With PET-OMat-S (machine-learned potential), we obtain for cubic Ca<sub>4</sub>Au (#221) a wavenumber of the lowest-lying optical phonon at the Brillouin zone centre (negative if imaginary) of 36.88 cm-1.
With HSE06, we obtain for orthorhombic Al<sub>4</sub>GeHfO<sub>10</sub> (#38) a calculated direct band gap of 5.948 eV.